First-principles data

anatase TiO2 [I41/amd]; DFT-r2SCAN; calculated band-gap energy: 2.53 eV [expt.: band gap = 3.2 eV (anatase, bulk)]
orthorhombic AgCuZrS3 [Cmcm]; HSEsol; calculated band-gap energy: 1.38 eV
ZnHgSeTe [P3m1], on the lattice of CdHgSeTe; DFT-HSE06; calculated band-gap energy: 0.39 eV
tetragonal Pb2TiVO6 [P4/mmm]; HSEsol; calculated band-gap energy: 0.00 eV
trigonal Sn2Hf2S7Se [P3m1]; HSE06@PBE; calculated band-gap energy: 1.29 eV
cubic Mn3SnN [Pm-3m]; DFT-HSE06; calculated band-gap energy: 0.00 eV
orthorhombic SnCN2H5Br3 [Amm2], at the lattice parameters of SnCN2H5I3; HSE06@PBE; calculated band-gap energy: 2.45 eV
orthorhombic ScTaO4 (scandium tantalate) [Cmmm], -1% isotropic strain within the (100) plane; DFT-HSE06; calculated band-gap energy: 4.09 eV
MnFe2Ni9 [P4/mmm], +0.5% biaxial strain in the (001) plane; WC; calculated band-gap energy: 0.00 eV
rock salt lead selenide [Fm-3m]; HSE06@PBE; calculated band-gap energy: 0.70 eV [expt.: band gap = 0.27 eV (cubic, 300 K)]
berthierite (FeSb2S4) [Pnma], -1.2% biaxial strain in the (001) plane; DFT-PBEsol (remark: doubtful: the gap is so narrow that the bands may be crossed or inverted); calculated band-gap energy: 0.02 eV
trigonal ordered Si2.5Ge0.5C2 [P3m1], P = 8 GPa; DFT-r2SCAN; calculated band-gap energy: 0.00 eV